First-principles data

crystal & space group & method & remark & calculated band gap [eV] \\
\hline
CsFeMnS3 & #20 & HSE06 & - & 1.8 \\
AsCl6InRb2 & #225 & HSE06 & - & 0.2 \\
Li47N11Te7 & #8 & HSE06 & - & 3.2 \\
Sm2MnO4 & I4/mmm & r²SCAN+U & 4f levels left out & 1.1 \\
Hg2ICl & P3m1 & HSE06 & - & 2.0 \\
iron(II) fluoride (FeF2) & #141 & r²SCAN+U & - & 3.1 \\
Al2GeN4Zn & #36 & r²SCAN & - & 3.2 \\
Mn5WTe8 & C2 & HSE06 & - & 0.0 \\
LiNa5PSb & #187 & r²SCAN & - & 1.0 \\
F6LiLuRb2 & #225 & r²SCAN0 & - & 10.5 \\
AsBr2Hg2Tl & #122 & HSE06 & - & 1.7 \\
NaAgI2 & I41/amd & HSE06 & - & 3.0 \\
FNi2O4V & #141 & r²SCAN+U & - & 2.7 \\
F6LiMnV & #102 & r²SCAN+U & - & 1.9 \\
O3-potassium chromium disulfide & - & HSE06 & - & 2.5 \\
Ag3KTe2 & #164 & HSEsol & - & 2.0 \\